| Compound | Space group | System | Functional | Remark | Isotropic hyperfine coupling constant of ¹⁷⁷Hf [MHz] | Axial hyperfine constant b of hafnium-177 with A∥ = a + 2b [MHz] |
|---|---|---|---|---|---|---|
| baddeleyite-type hafnium oxide | - | Ti–vacancy complex (Ti(Hf)–Vac(O)), charge 0, spin 1, on the O site with 3 Hf at a mean 2.08 Å, about C1 symmetry, nucleus: Hf with 6 O at 2.03 to 2.16 Å, 4.08 Å from the atom with the most spin | DD-PBE0 on HSE06 geometries | hardly checked against measurements for such a metal; the isotropic part lacks core polarization | 40.0 | 3.55 |
| HfSiO4 | I41/amd | vacancy of Hf next to interstitial H, charge 0, spin 1/2, about C1 symmetry, nucleus: Hf with 8 O at 1.99 to 2.40 Å, 2.4 Å from the atom with the most spin | DD-PBE0 on HSE06 geometries | this charge is never the stable one; the isotropic part lacks core polarization | -10.4 | -0.45 |
| HfZrO4 | Pc | vacancy of O next to a vacancy of Zr, polar orthorhombic phase, Hf and Zr in alternate (001) planes, charge -1, spin 1/2, on the O site with 1 Hf and 2 Zr at a mean 2.11 Å, about C1 symmetry, nucleus: Hf with 7 O at 2.09 to 2.23 Å, 2.09 Å from the atom with the most spin | r2SCAN on HSE06 geometries | this charge is never the stable one; the isotropic part lacks core polarization | -17.3 | -0.81 |